Simulation summary

## an extra H atom in amorphous Pd78Cu6Si16, in one cell, at the highest saddle of the easiest endless path, with nearby atoms Pd 1.70, Pd 1.74, Pd 1.75 Å away, without zero-point energy
r2SCAN results
remark: this method missed its lab check on diffusion barriers; a lowest site has an imaginary mode, so a lower one may exist; for H in metallic glasses such barriers are mostly above the measured ones; a learned potential made the glass
diffusivity activation energy (E_a): 0.23 eV